Calculations on Mg4GeSi (R-3m) with DFT-r2SCAN yield a fraction of the positive contribution to thermal expansion canceled by modes with negative Grüneisen parameters at room temperature (r2SCAN) of 0.00 %, a r2SCAN full-QHA average linear CTE at room temperature of 15.4 ppm/°C, a largest principal thermal expansion coefficient at room temperature calculated with r2SCAN of 14.5 ppm/°C, a minimum principal CTE α_min at room temperature (r2SCAN) of 14.5 ppm/°C and a lowest axial thermal expansivity at room temperature from DFT with the r2SCAN functional of 14.5 ppm/°C.
With DFT-r2SCAN, we obtain for NbCoB2 (Pnma, orthorhombic) a ρ of 7.57 g/cm^3, an E_coh of 6.51 eV per atom and an electronic density of states at the Fermi level N(EF) of 0.345 per eV per atom.
With DFT-r2SCAN, we obtain for RbTlO2 (R-3m, rhombohedral) a ρ of 7.94 g/cm^3, an energy relative to competing phases of -65 meV per atom and an E_coh of 3.25 eV per atom.
With r2SCAN+rVV10, we obtain for Ag5Te4 (100) (I4/m, tetragonal) a surface energy per unit area of 0.5 J m⁻².
Calculations on CsTh3Te6 (P-31m) with r2SCAN+rVV10 yield a heat of formation of -1.4 eV per atom.
Calculations on Si2Te (Cmcm) with optB86b-vdW yield a total magnetic moment per atom of 0.0 Bohr magnetons per atom.
Calculations on ThAsSe (P4/nmm, tetragonal) with r2SCAN+rVV10 yield a ρ of 8.85 g/cm^3, an energy relative to competing phases of 7 meV per atom, an E_coh of 5.70 eV per atom and an electronic density of states at the Fermi level N(EF) of 0.33 per eV per atom.
Calculations on KMgSb (P4/nmm) with G0W0 from r2SCAN yield a calculated minimum direct gap minus fundamental gap from G0W0, excluding exciton binding of 0.00 eV.
With Boltzmann equation in the hybrid HSE06, we obtain for MnZrO3 (R3c, rhombohedral) (temperature: 300) an average phonon broadening relative to mode frequency at room temperature from the BTE with the HSE06 hybrid functional of 2.70 % and a proportion of lattice thermal conductivity due to interband phonon tunnelling at room temperature (Boltzmann transport, HSE06) of 7.00 %.
With DFT-r2SCAN, we obtain for BiInTe (Pnma) a total magnetic moment per atom of 0.0 Bohr magnetons per atom.
With DFT-r2SCAN, we obtain for barium dititanate (001) (C2, monoclinic) (remark: may be polar) a surface energy per unit area of 1.5 J m⁻².
Calculations on LaCu2In2 (111) (P4/nmm, tetragonal) with r2SCAN+rVV10 yield a surface energy per unit area of 1.2 J m⁻².